Computed values

compound & space group & case & method & remark & result \\
\hline
ordered GeTe$_{0.5}$S$_{0.5}$ & Pm, #6 & - & WC & doubtful & calculated energy gap 0.4 eV \\
zincblende aluminum monophosphide & - & (110) surface, slab thickness = 3.9 Å & DFT-PBEsol & - & electron affinity χ 3.8 eV \\